KBrF4 (No. 140), neutral Va_{F} defect, pure-element reservoirs, 24-atom supercell | DFT (LDA) (remark: doubtful: it includes the strain energy of another functional's geometry) | formation enthalpy: 3.00 eV
Mg3MoO6 (R3), neutral Mo vacancy, 70-atom cell, from the pure elements | OFR2 (remark: doubtful: it includes the strain energy of another functional's geometry) | formation enthalpy: 15.32 eV
In3GaN2As2 (No. 35), neutral As_{N} defect, pure-element reservoirs, 32-atom supercell | TM (remark: doubtful: it includes the strain energy of another functional's geometry) | formation enthalpy: -0.89 eV
MnGeCl4 (No. 12), neutral Va_{Mn} defect, pure-element reservoirs, 36-atom supercell | rVV10 | formation enthalpy: 1.90 eV
Sc5Rh2Au (Fmmm), neutral Sc-on-Rh antisite, 32-atom cell, from the pure elements | DFT-PBEsol | formation enthalpy: 3.32 eV
Hf2ZnC (No. 166), neutral Va_{Hf} defect, pure-element reservoirs, 28-atom supercell | r2SCAN+SOC (remark: doubtful: it includes the strain energy of another functional's geometry) | formation enthalpy: 4.97 eV
InGa2AlAs4 (No. 121), neutral Va_{As} defect, pure-element reservoirs, 32-atom supercell | DFT-PBEsol | formation enthalpy: 2.82 eV
Cd3ZnS3Te (No. 1), neutral Va_{Te} defect (next to 2 Cd and 2 Zn), pure-element reservoirs, 32-atom supercell | PET-OMat-S+D3(BJ) (machine-learned potential) | formation enthalpy: 2.44 eV
K2AsHF6 (P1), neutral F vacancy (site 5 of 6), 30-atom cell, from the pure elements | DFT (r2SCAN) | formation enthalpy: 4.52 eV
SnPt2S2Se4 (No. 8), neutral Sn_{Pt} defect (next to 6 Se), pure-element reservoirs, 36-atom supercell | rVV10 | formation enthalpy: 0.18 eV
MgZn5S5Se (P3m1), neutral Se-on-S antisite (site 5 of 5), 48-atom cell, from the pure elements | r2SCAN+rVV10 | formation enthalpy: 0.43 eV
RuZnSn4 (No. 140), neutral Zn_{Ru} defect, pure-element reservoirs, 24-atom supercell | hybrid DFT (HSE06) (remark: doubtful: it includes the strain energy of another functional's geometry) | formation enthalpy: 3.31 eV
Ba3CuIn (C2/m), neutral Cu vacancy, 30-atom cell, from the pure elements | DFT-PBEsol | formation enthalpy: 0.14 eV
Sc2SbBi (No. 166), neutral Va_{Sc} defect, pure-element reservoirs, 28-atom supercell | DFT (r2SCAN) | formation enthalpy: 3.66 eV
TiMo3S6Se2 (Pmm2), neutral Mo-on-Ti antisite, 48-atom cell, from the pure elements | OFR2 (remark: doubtful: it includes the strain energy of another functional's geometry) | formation enthalpy: 0.62 eV
NbMo5PtAg (No. 25), neutral Mo_{Ag} defect, pure-element reservoirs, 32-atom supercell | hybrid DFT (HSE06) (remark: doubtful: it includes the strain energy of another functional's geometry) | formation enthalpy: -1.81 eV
KNaSmNbO5 (No. 129), neutral Va_{Na} defect, pure-element reservoirs, 36-atom supercell | DFT-PBEsol | formation enthalpy: 3.09 eV
Ca2Rh4Sn3Sb (No. 115), neutral Va_{Sn} defect (4-fold site), pure-element reservoirs, 30-atom supercell | PET-OMat-S (machine-learned potential) | formation enthalpy: 1.52 eV
In2GaSb3 (No. 4), neutral Sb_{Ga} defect, pure-element reservoirs, 24-atom supercell | PBEsol+D3 (remark: doubtful: it includes the strain energy of another functional's geometry) | formation enthalpy: 1.42 eV
Sr3Cu4As4 (P-3m1), neutral Cu vacancy (3-fold site), 33-atom cell, from the pure elements | hybrid DFT (HSE06) (remark: doubtful: it includes the strain energy of another functional's geometry) | formation enthalpy: 1.00 eV
In7AlPAs7 (No. 25), neutral In_{As} defect (site 7 of 7), pure-element reservoirs, 32-atom supercell | DFT-PBEsol | formation enthalpy: 2.01 eV
Cs3MnH5 (No. 140), neutral H_{i} defect, pure-element reservoirs, 36-atom supercell | r2SCAN+rVV10 | formation enthalpy: 0.15 eV
Ti4Nb3Pd (Pmmm), neutral Nb vacancy (14-fold site), 32-atom cell, from the pure elements | hybrid DFT (HSE06) (remark: doubtful: it includes the strain energy of another functional's geometry) | formation enthalpy: 1.98 eV
LaScSn6 (P4/mmm), neutral La vacancy, 32-atom cell, from the pure elements | DFT (r2SCAN) | formation enthalpy: 2.52 eV
Ba2ZrSnO6 (No. 225), neutral Li_{i} defect, pure-element reservoirs, 40-atom supercell | MACE-MPA-0 (machine-learned potential) | formation enthalpy: 0.70 eV
AgAuS2 (No. 14), neutral Va_{Au} defect, pure-element reservoirs, 32-atom supercell | vdW-DF3-opt1 (remark: doubtful: it includes the strain energy of another functional's geometry) | formation enthalpy: 2.08 eV
La3Ga3Al (P-1), neutral La vacancy (next to 2 Al, 6 Ga and 4 La), 28-atom cell, from the pure elements | MACE-MPA-0 (machine-learned potential) | formation enthalpy: 2.38 eV
Hf2ZrNb2S10 (P3m1), neutral Li interstitial, 45-atom cell, from the pure elements | rVV10 | formation enthalpy: -1.83 eV
Ta3Pd2 (No. 139), neutral Va_{Pd} defect, 25-atom supercell, Pd-rich conditions | r2SCAN-L (remark: doubtful: it includes the strain energy of another functional's geometry) | formation enthalpy: 2.02 eV
Rh2CuSi (P4/mmm), neutral Si-on-Cu antisite, 32-atom cell, from the pure elements | DFT-PBEsol | formation enthalpy: -1.85 eV
SnGe5Si8 (R3m), neutral Si vacancy (site 8 of 8), 42-atom cell, from the pure elements | DFT (r2SCAN) (remark: doubtful: a label or description may not fit the structure that was computed) | formation enthalpy: 3.67 eV
CaIrAl4Si2 (No. 123), neutral Ir_{Al} defect, pure-element reservoirs, 32-atom supercell | DFT-PBEsol | formation enthalpy: 0.10 eV